When Co substituting for Al (Co_Al) in rhombohedral perovskite LaAlO3 (most stable geometry for each charge state) is calculated with DD-r2SCAN (remark: rough, as the host's stress is far from linear; not checked against measurements), the relaxation volume (charge 0) is 0.7 Å³, the slope of the formation energy with tensile biaxial strain in the (001) plane (charge 0) is -21 meV/% and the slope of the formation energy with tensile strain under uniaxial stress along [100] (charge 0) is -5 meV/%.
We ran harmonic transition-state theory on r2SCAN+rVV10//rev-vdW-DF2 on TiF4* + H* → TiF3* + HF* on Si-terminated C54-TiSi2(111) at a precoverage of 17.6 H/nm² (surface cell area 1.36 nm²) (remark: the same calculation in rev-vdW-DF2 missed its lab check on clean surfaces' barriers; the surface itself rearranges; the layer has a lower arrangement that the search missed; the barrier may be too high, as the path starts above the reactants' lowest state; the layer rearranges into a higher form than its reference, and a lower one may exist; the search may have missed a lower arrangement of the layer; may include a further rebuilding of the surface; a lower path, on which other bonds change too, may exist; the barrier may be too low, as DFT didn't follow the whole path; may be too fast, as any rise to the separated fragments isn't counted) and found that its log10 of the forward rate constant in s⁻¹ (200 °C, per site at unit coverages) is -19.0, its log10 of the forward rate constant in s⁻¹ (300 °C, per site at unit coverages) is -13.7 and its log10 of the forward rate constant in s⁻¹ (400 °C, per site at unit coverages) is -9.9.
We ran r2SCAN+rVV10 on the band of the wag of SiH2 bonded to N and O (one mode per cell) at the reacting site before the step O-H* + O-SiH2(NHtBu)* → (O)2SiH2* + tBuNH2 (earlier: SiH2(NHtBu)2 binds at O-H and loses NHtBu as tBuNH2) on amorphous InGaZnO4 surface with 6.9 OH groups per nm² (cell area 1.2 nm²) (remark: not checked against measurements; one small patch, and a learned potential made the glass) and found that its infrared intensity (per cell, field normal to the surface) is 1.6 km/mol.
When randomly placed F atoms on Si sites in NiSi2 (Fm-3m) (12.1 per 100 lattice sites, or 18% of the Si sites) is calculated with DFT-PBEsol (remark: the lattice partly rebuilt itself on relaxing; not fully relaxed), the shortest distance from F to the nearest F is 2.31 Å, the shortest distance from F to the nearest Ni is 1.82 Å, the shortest distance from F to the nearest Si is 1.61 Å, the shortest distance from Ni to the nearest Ni is 2.71 Å, the shortest distance from Ni to the nearest Si is 2.08 Å and the shortest distance from Si to the nearest Si is 2.40 Å.
When Be diffusion by exchange with a vacancy in tetragonal TiAlN2 (I41/amd) (ordered compound, not a random alloy, X_N–V_N pair (X = migrating atom)) is calculated with DFT-r2SCAN (remark: not checked against measurements), the solute-vacancy binding energy (positive if they attract) is 0.60 eV.
When the aqueous cleavage of the B-O bond of B(OH)2-OSi(OH)3 (a cluster model of borosilicate glass) by F⁻ (1 further explicit water, etchant at 1 mol/L, associative path) is calculated with r2SCAN-D4/SMD//B3LYP-D4 (remark: this method missed its lab check; the change with temperature is unreliable; with so few waters the barrier may be far off), the log10 of the Eyring rate per bond in s⁻¹ (80 °C, 1 mol/L of etchant) is 1.7.
When Be substituting for Ga next to Sn substituting for Ga (Be_Ga–Sn_Ga) in beta-Ga2O3 (C2/m) (charge +1, spin 1/2, on the Ga site with 4 O at a mean 1.84 Å and the Ga site with 6 O at a mean 2.00 Å, about Cs symmetry, nucleus: Ga with 6 O at 1.92 to 2.10 Å, 2.1 Å from the atom with the most spin, mean of 2 alike) is calculated with DD-PBE0 on HSE06 geometries, the quadrupole coupling eQVzz/h of ⁶⁹Ga is 20.9 MHz and the net spin on the atom (in its Voronoi cell) is -0.006 electrons.
When a free-standing (0001) slab, 1.39 nm thick, of hexagonal Ti (P63/mmc) (6-atomic-layer film with current flowing along [1-100] at 300 K) is calculated with DFT-r2SCAN (remark: not checked against measurements; magnetic here, unlike the bulk, perhaps spuriously; functionals differ widely on its moments), the ballistic conductance per width is 9.78 G₀/nm, the ballistic conductance per cross-sectional area is 0.545 ×10¹⁵ S/m², the ratio to the bulk's ballistic conductance per area is 0.916, the ratio to the bulk's conductivity (at the same constant relaxation time) is 0.798 and the share of the ballistic conductance in the majority spin channel is 59 %.
When a surface W atom (bonded to 10 W, and to F of the adsorbate; level with the adsorbate-free surface's top heavy atom; one of 2 alike) beside reacted CF2 (split into CF (on W) and F (on W)) on clean W(110) surface (adsorbed at an areal density of 0.88/nm²) is calculated with r2SCAN+rVV10 (remark: other products may be lower), the shortest bond length W-W is 2.67 Å, the longest bond length W-W is 3.20 Å and the bond length W-F (to the adsorbate) is 2.11 Å.
When the P21/c monoclinic phase of HfO2 with Gd dopants at 6.25% of cation sites and charge-neutralizing O vacancies at 1.56% of sites (+1% biaxial strain relative to the polar phase's (111) plane, lowest-energy orientation for this phase, one Hf30Gd2O63 SQS cell) is calculated with DFT-r2SCAN (remark: not checked against measurements; the monoclinic phase is strongly distorted), the energy relative to the polar Pca21 film is 30.3 meV per formula unit.
We ran rev-vdW-DF2 on an ordered monolayer of the sulfonic acid C10H5F17O3S (R-SO3H → RSO3* + H*, R = 1H,1H,2H,2H-perfluorodecyl, H* on a surface anion) on bare wurtzite ZnO(10-10) (Γ = 2.98 molecules nm⁻², 1/cell) (remark: this kind of calculation missed its lab check) and found that its monolayer thickness (from the uncoated surface's top atom to the molecules', not counting H) is 13.5 Å.
When gaseous SeO3 (name: selenium trioxide) is calculated with G0W0@ωB97X-D3(BJ)//ωB97X-D3(BJ), the binding energy of occupied level 1 (counted from the highest, with levels of like energy grouped) is 12.9 eV, the binding energy of occupied level 2 (counted from the highest, with levels of like energy grouped) is 13.5 eV, the binding energy of occupied level 3 (counted from the highest, with levels of like energy grouped) is 14.0 eV, the binding energy of occupied level 4 (counted from the highest, with levels of like energy grouped) is 17.0 eV and the binding energy of occupied level 5 (counted from the highest, with levels of like energy grouped) is 17.0 eV.
When polar orthorhombic (Pca21) HfO2 with La on 3.12% of the cation sites and H on 1.56% of the anion sites (stress-free, one quasi-random Hf31LaO63H cell, uniform polarization reversal through the tetragonal structure) is calculated with r2SCAN+rVV10, the volume per cation site (at the transition state) is 33.43 Å³ and the theoretical band gap (at the transition state) is 4.93 eV.
When the loss of one H atom from adsorbed BH3 to the Rh(211) surface, leaving BH2* and H*, at a chlorine precoverage of 5.6 atoms per nm² (surface cell area 1.07 nm²) is calculated with optB88-vdW//rev-vdW-DF2 (remark: the same calculation in rev-vdW-DF2 missed its lab check on clean surfaces' barriers; the top lies below the separated reactants or products), the activation barrier from the adsorbed reactant is -0.03 eV, the reverse activation barrier from the separately adsorbed products is 0.32 eV and the energy of the transition state less that on the clean surface, both relative to the gas is 0.75 eV.
When a Ga atom (neighbours O at 1.82, 1.84 and 1.90 Å; H at 1.80 Å; nearest metal Ga at 2.70 Å; 1.58 Å from the defect) at an O vacancy holding one H (charge 0; as H on metal; the missing O was bonded to 3 Ga and 1 Zn; nearest metals Ga at 1.6 Å, Ga at 1.9 Å, Ga at 2.0 Å, Zn at 2.6 Å and Ga at 3.5 Å) in amorphous Ga-Zn-O with Ga:Zn = 5:1 is calculated with DFT-r2SCAN (remark: not checked against measurements; a learned potential made the glass; this method's Ga and In couplings were 30 to 70% too small in two measured radicals; the isotropic part lacks core polarization; this form is never the stable one in HSE06), the isotropic ⁶⁹Ga hyperfine coupling is 430 MHz, the principal ⁶⁹Ga hyperfine value (smallest in size) is 395 MHz, the principal ⁶⁹Ga hyperfine value (middle in size) is 397 MHz and the principal ⁶⁹Ga hyperfine value (largest in size) is 499 MHz.
When the recoil ejection of O from the surface of bare bixbyite In2O3(111) (kick 50° from the outward normal at a random open azimuth to the O atom, which has 3 O-In bonds to the surface and is outermost, 1.78 nm² cell at 0 K, one trajectory after a recoil of 7.885 eV) is calculated with r2SCAN molecular dynamics, the greatest force pulling the O back is 2.55 eV/Å, the rise of the O at the greatest force is 0.82 Å, the angle of its flight from the normal (as the O comes clear) is 66 degrees, the kinetic energy of its lateral motion (as the O comes clear) is 1.28 eV, the kinetic energy of the slab (as the O comes clear) is 0.93 eV and the largest displacement in the slab (as the O comes clear) is 0.48 Å.
When a shorted capacitor of polar (Pca21) Hf0.5Zr0.5O2 (001) on Ti-ended TiN(111) and under Mo(110) (8 cation planes thick, ordered alloy, rock-salt TiN and bcc Mo strained to fit the film, abrupt single-domain model, polarization counted from cubic fluorite, polarized toward the top interface, at the interface that the polarization points away from) is calculated with r2SCAN+rVV10 (remark: not checked against measurements), the areal density of contacts from the film's Hf to the electrode's Ti is 13.9 per nm², the shortest length of contacts from the film's Hf to the electrode's Ti is 2.95 Å and the mean length of contacts from the film's Hf to the electrode's Ti is 3.47 Å.
We ran r2SCAN+rVV10 on a surface Ru atom (bonded to H, O and 9 Ru; 1.1 Å below the adsorbate-free surface's top heavy atom; one of 2 alike) beside reacted SiH3(NEt2) (split into C4H11NSi (on O and Ru) and 2 × H (on Ru)) on Ru(0001), with a quarter layer of O in hcp hollows (2×2) (coverage 0.99 per nm²) (remark: other products may be lower) and found that its bond length Ru-H is 1.88 Å, its bond length Ru-O is 2.02 Å, its shortest bond length Ru-Ru is 2.60 Å and its longest bond length Ru-Ru is 2.82 Å.
We ran rev-vdW-DF2 on Co_Zr point defect in suspended monolayer 1T-ZrS2 and found that its most stable charge with Fermi level in mid gap is -1 e.
We ran r2SCAN+rVV10 on a single Pd adatom at an A step (with a square microfacet) of Hf(0001) (remark: this method missed its lab check on barriers; the slab's magnetism may be an artefact) and found that its hopping barrier on the upper terrace is 0.309 eV, its hopping barrier along the step's foot is 0.548 eV, its barrier for descending the step by a hop, from its upper edge is 1.244 eV, its Ehrlich-Schwoebel barrier by a hop (descent saddle less terrace saddle) is 0.929 eV, its barrier for descending the step by exchange, from its upper edge is 1.043 eV and its Ehrlich-Schwoebel barrier by exchange (descent saddle less terrace saddle) is 0.727 eV.
When the reaction AsH2* + H* → AsH* + H2(g) (elimination from an adsorbed fragment; the group's H leaves with the other site's H) at two bonded surface atoms (Ga-AsH2 and P-H) on (110) face of GaP, otherwise bare (1.25 nm² supercell) is calculated with r2SCAN+rVV10 (remark: not checked against measurements), the reaction energy (to the separated products) is 0.77 eV, the reaction energy (to the adsorbed products, before desorption) is 0.72 eV and the desorption energy of the gaseous product is 0.05 eV.
When Cu on Hf's site in HfSiO4 (I41/amd) (net spin 1 μB at charge -2 and 0 μB at charge -3) is calculated with DD-r2SCAN (remark: such values missed their lab check), the relaxation energy (charge -2, from the geometry of charge -3) is 1.07 eV, the Huang Rhys factor (charge -2, from the geometry of charge -3) is 25, the effective phonon energy (charge -2, along the -2/-3 configuration coordinate) is 36 meV, the relaxation energy (charge -3, from the geometry of charge -2) is 1.06 eV, the Huang Rhys factor (charge -3, from the geometry of charge -2) is 25 and the effective phonon energy (charge -3, along the -2/-3 configuration coordinate) is 34 meV.
When a single adatom of W at a step of type A (square microfacet) on Ir(111) is calculated with RPBE, the energy at the step's foot relative to the terrace is -1.426 eV.
When an O atom (of a hydroxyl; neighbours Zn at 1.93 Å (which has 4 O), Zn at 2.19 Å (5 O), In at 2.44 Å (6 O); H at 0.986 Å; 0.99 Å from the defect) at interstitial H (charge -1; as a hydroxyl; nearest metals Zn at 2.5 Å, Zn at 2.6 Å, In at 2.7 Å, In at 2.8 Å and In at 2.9 Å) in amorphous In-Zn oxide (In:Zn = 2:1) is calculated with LAK ΔSCF on r2SCAN geometries (remark: a learned potential made the glass; metals trap two of the electrons, and in HSE06 such forms are almost never as stable as charge +1; includes a lasting rearrangement of the glass; without the cell's charged background, about 0.2 eV higher per unit of positive charge), the core-level O 1s binding-energy shift (relative to its element's mean in the defect-free film) is 0.66 eV.
We ran DFT-r2SCAN on an O atom (bonded to 4 Zn at 1.88 to 2.02 Å) (the lower in coupling of 2 such) in amorphous In-Zn-O with In:Zn = 1:5 (defect-free, melt-quenched sample 6) (remark: such values missed their lab check; a learned potential made the glass; the sign means little, as η is near 1) and found that its quadrupole coupling C_Q of ¹⁷O is -2.20 MHz and its field-gradient asymmetry η is 0.96.
We ran DD-r2SCAN on Nb substituting for Si (Nb_Si) in zinc-blende Si0.5Ge0.5 (alloy with ordered site occupancies, energetically preferred defect structure taken separately for each charge) (remark: not checked against measurements) and found that its transition level above valence band (0/-1) is 0.38 eV, its pressure coefficient of the transition level's height above the valence band (0/-1) is 3 meV/GPa and its pressure coefficient of the transition level's depth below the conduction band (0/-1) is -20 meV/GPa.
When an ordered monolayer of the alcohol C10H5F17O (R-OH → RO* + ½ H2, R = 1H,1H,2H,2H-perfluorodecyl) on bare Al(111) surface (Γ = 2.9 molecules nm⁻², 1/cell) is calculated with r2SCAN+rVV10 on rev-vdW-DF2 geometries (remark: this kind of calculation missed its lab check; such changes were mostly too negative; a thicker slab binds a little more weakly), the change in work function on coating is -0.73 eV.
When Pt migration by the interstitial mechanism in Mo2N (I41/amd) is calculated with DFT-r2SCAN (remark: not checked against measurements; the host's order may not be its lowest; the perfect host can distort, which makes this less sure; the ideal crystal is unstable in this method; a lower, disordered structure isn't counted), the migration barrier (in all three dimensions) is 2.25 eV and the solution energy at the highest saddle (against bulk Pt) is 6.46 eV.
We ran PBE0-D3(BJ)//ωB97X-D3(BJ) on the gas-phase dissociative ionization e⁻ + Sc(OH)(OEt)2 → Sc(OEt)2⁺ + OH + 2 e⁻ (remark: not checked against measurements) and found that its thermochemical threshold energy at 0 K is 10.81 eV.
When the recoil ejection of F from the surface of clean Ge(100)-p(2×2) buckled-dimer surface after addition of 15.6 F atoms per nm² (T = 0 K, cell area A = 1.28 nm², outward recoil ⊥ surface, outermost F bound to 1 surface Ge) is calculated with DFT-r2SCAN, the length of its F-Ge bond to the surface (before the kick) is 1.72 Å and the Bader charge of the kicked F (before the kick) is -0.62 e.
When an O atom (neighbours Zn at 1.94 Å (which has 4 O), Zn at 1.96 Å (3 O), In at 2.26 Å (5 O), In at 2.32 Å (6 O); 2.61 Å from the defect) at an O vacancy holding one H (charge +1; as H on metal; the missing O was bonded to 4 Zn; nearest metals Zn at 1.9 Å, Zn at 1.9 Å, Zn at 2.0 Å, Zn at 2.5 Å and Zn at 3.5 Å) in amorphous In-Zn-O with In:Zn = 1:2 is calculated with LAK on r2SCAN geometries (remark: such values missed their lab check; a learned potential made the glass), the quadrupole coupling C_Q of ¹⁷O is -1.44 MHz and the field-gradient asymmetry η is 0.36.
We ran HISS + one-dimensional multiphonon theory with HSE06 coupling on C substituting for O next to a vacancy on the O sublattice (C_O–V_O) in alpha-quartz SiO2 (N↑ − N↓ equivalent to 1 μB at q = -1 and 0 μB at q = -2) (remark: the repulsion is overstated; such values missed their lab check badly, and real capture can be far faster) and found that its direct multiphonon capture cross-section at 300 K (electron capture at charge -1) is 2e-18 cm².